- HfNi3Si4 (Pm): HSE06 calculated bandgap energy 0.00 eV